## (-111)-oriented monoclinic HfO2 after surface hydroxylation (2.3 × 10¹⁴ terminal and 2.3 × 10¹⁴ bridging OH groups/cm²), Hf atom (in Br2HHfO; bonded to O and 2 Br, and to 3 O of the surface) of the adsorbed product of the step O-HfBr3* + H2O → O-HfBr2(OH)* + HBr (earlier: HfBr4 binds at O-H and loses Br as HBr), adsorption density 0.76 nm⁻²
HSE06 ΔSCF on r2SCAN+rVV10 geometries results
remark: its lab check passed, but had no case like this; the product may have lower forms; less sure for a transition metal in a compound
ΔBE(Hf 4f7/2) vs. the substrate peak: 0.50 eV